First-principles data

crystal & case & method & remark & result \\
\hline
stepped Si(001)-(2×1) with rebonded SB steps, H-terminated except at the reaction site & reaction SiH4(g) → SiH3* + H* (dissociative adsorption) at the two atoms of the upper terrace's last dimer (bare Si and bare Si), 4.73 nm² simulation cell & HSE06-D3(BJ)//r²SCAN+rVV10 with a ωB97M-V cluster correction & not checked against measurements & adsorption energy before reaction (negative if bound) -0.31 eV; reaction energy (from the separated reactants to the product) -2.33 eV \\
α-cristobalite SiO$_2$(101) surface with a single-silanol density of 4.9 nm⁻² & reaction O-AlMe(OiPr)* + H → O-Al(OiPr)(CH2)* + H2 (hydrogen abstraction by a radical; following O-H* + AlMe2(OiPr) → O-AlMe(OiPr)* + CH4; the grafted Al is bonded to one O and one OH of the surface), 1.63 nm² simulation cell & RPBE//r²SCAN+rVV10 & not checked against measurements & adsorption energy before reaction (negative if bound) 0.08 eV; reaction energy (from the separated reactants to the separated products) -0.17 eV; reaction energy (from the separated reactants to the adsorbed products, before desorption) -0.15 eV; desorption energy of the gaseous product -0.02 eV \\
H-covered Si(110) surface, apart from the reacting sites & reaction SiHCl3(g) → SiHCl2* + Cl* (dissociative adsorption) at two bonded surface atoms (bare Ge and bare Ge), 1.25 nm² simulation cell & HSE06-D3(BJ)//r²SCAN+rVV10 with a ωB97M-V cluster correction & not checked against measurements & adsorption energy before reaction (negative if bound) -0.49 eV; reaction energy (from the separated reactants to the product) -1.78 eV \\